Compound  System  Functional  Remark  Bond dissociation energy (BDE) at 0 K [eV]
gas-phase dissociation MoCl2(NCMe) → MoCl(NCMe) + Cl  NCMe: acetonitrile  CCSD(T)//ωB97X-D3(BJ)  not checked against measurements; some of this molecule's thresholds have a large triples correction; a ground state's spin is unsure  4.22
gas-phase dissociation GeH(NMe2) → Ge(NMe2) + H  -  PBE0-D3(BJ)//ωB97X-D3(BJ)  not checked against measurements  2.83
cleavage of the GeH3–Cl bond in gas-phase GeH3Cl  -  r2SCAN-D4//ωB97X-D3(BJ)  not checked against measurements  4.04
gas-phase dissociation WOCl4(NHMe2) → WOCl3(NHMe2) + Cl  -  ωB97M-V//ωB97X-D3(BJ)  not checked against measurements  2.18
the gas-phase dissociation AlCl2(StBu) → AlCl(StBu) + Cl  -  ωB97M-V//ωB97X-D3(BJ)  not checked against measurements  5.07
gas-phase dissociation GeHMeCl2 → GeHMeCl + Cl  -  PBE0-D3(BJ)//ωB97X-D3(BJ)  not checked against measurements  4.14
cleavage of the C2H3F–H bond in gas-phase CH2FCH2  parent molecule: 2-fluoroethyl radical  PBE0-D3(BJ)//ωB97X-D3(BJ)  not checked against measurements  1.46
gas-phase dissociation GaMe2(nBu) → GaMe2 + nBu  -  r2SCAN-D4//ωB97X-D3(BJ)  not checked against measurements  2.81